Computed values

formula; symmetry; case; functional; MLIP hydrogen interstitial migration energy for three-dimensional diffusion [eV]
DyAlO₃; Pnma, orthorhombic; ion: H, by: interstitial, directions: 3; a learned potential (on structures that it relaxed and DFT didn't); 0.64
Na₂MoO₄; Fd3̄m, cubic; ion: H, by: interstitial, directions: 3; a learned potential (on structures that it relaxed and DFT didn't); 0.19